Simulation summary

Calculations on PSeBr (P21/c) with r²SCAN+rVV10 yield a calculated energy gap of 1.92 eV.
With r²SCAN+rVV10, we obtain for N3H13S2O8 (C2) an occupation n_2p per O atom of 4.9 and an occupied O 2p band center relative to the valence band maximum of -2.78 eV.